Calculated properties

tetragonal cadmium(II) oxide (I4/m), uniaxial ε_[100] = +3.6%, ε<sub>⊥</sub> = 0 by PET-OMAD-S (machine-learned potential) → strain energy per atom 7.908 meV atom⁻¹, stress along the uniaxial loading direction (positive for tension) 3.673 GPa
tetragonal Zn<sub>2</sub>SSe (P-4m2), under biaxial strain of +2.4% in the (001) plane by LDA → strain energy per atom 6.365 meV atom⁻¹, avg. in-plane stress (+ = tension) 2.104 GPa